Calculated properties

| Compound | Symmetry | Functional | Bulk modulus B [GPa] |
|---|---|---|---|
| tetragonal Pd5GeBi | P4/mmm | r²SCAN | 146 |
| tetragonal Ir2Mg2SrB | P4/mmm | r²SCAN | 92 |
| tetragonal AlZn3Pt12 | P4/mmm | r²SCAN | 239 |
| ScCoB4 | Pbam | r²SCAN | 235 |
| monoclinic Pd4La3Si2 | C2/m | r²SCAN | 84 |
| beta-USi2 | - | r²SCAN | 104 |
| Y2Rh3GaSi4 | P-4m2 | r²SCAN | 149 |
| monoclinic SnY6P2S3 | C2/m | r²SCAN | 82 |